Calculated properties

r2SCAN meta-GGA run on cubic perovskite BaMoO3 finished: density of states within about 0.4 eV of the Fermi level = 0.407 states/eV per atom